Computed values

With r²SCAN, we obtain for Mg substituting for Si (Mg_Si) in Ti₅Si₃ (pentatitanium trisilicide) [#193] a magnetic moment on the Mg atom of 0 μ_B, a relaxation volume of 7.8 Å3, a shortest Mg-Ti interatomic distance of 2.67 Å and a shortest Mg-Si interatomic distance of 2.92 Å.